DFT results

HfSnO4 (Cmmm), -1.5% uniaxial strain along [010] by PET-MAD-S 1.6 (machine-learned potential) (remark: without LO-TO splitting) -> top zone-centre optical mode 797 cm^-1
4H-ZnS (P63mc, no. 186), -0.75% (0001) biaxial strain by PBEsol -> me* 0.17 m₀ [experiment: unstrained ZnS (phase not stated): electron mass = 0.28 m_e (300 K)]
trigonal B3PSb2 (P3m1, no. 156), (0001) plane strained biaxially by +2%, remaining dimensions unchanged by r²SCAN -> me* 0.36 m₀
hexagonal Mg2CeCu9 (P63/mmc, no. 194), (11-20) plane strained biaxially by -3%, remaining dimensions unchanged by LDA -> density of states N(E) averaged over approximately EF ± 0.4 eV 0.799 states/eV per atom, strain-induced change in total energy 24.74 meV atom⁻¹, average in-plane stress (tensile positive) -10.53 GPa
orthorhombic Bi2O3 (Fdd2, no. 43) by PBE+D3(BJ) -> computed minimum direct band gap 2.018 eV [experiment: Bi2O3 (β, tetragonal, P-421c): band gap = 2.58 eV]
KYF4 (R-3m), -1.2% uniaxial strain along [11-20] by PBEsol -> strain-induced change in total energy 0.748 meV atom⁻¹, tension-positive uniaxial stress -1.035 GPa
orthorhombic ordered Sr0.25Ca0.75Si2 (C222, no. 21), uniaxially strained by -3.6% along [010], zero transverse strain by PBEsol -> density of states N(E) averaged over approximately EF ± 0.4 eV 0.282 states/eV per atom, strain-induced change in total energy 15.51 meV atom⁻¹, tension-positive uniaxial stress -6.846 GPa
Pd2Ag3 (P4/mmm) by LDA (remark: without LO-TO splitting) -> top zone-centre optical mode 200 cm^-1
Ge2Sc2Te5 (P-3m1), +3% uniaxial strain along [1-100], other dimensions held by optB86b-vdW (remark: doubtful) -> me* 0.43 m₀
NaCu3O2 (R-3m) by PBEsol -> incompressibility 75 GPa
cubic K2LuAgI6 (Fm-3m, no. 225) by PBE0@PBE -> computed band gap 3.95 eV
Hf3Nb3C4 (P3m1), at 16 GPa by PBEsol -> density of states N(E) averaged over approximately EF ± 0.2 eV 0.510 states/eV per atom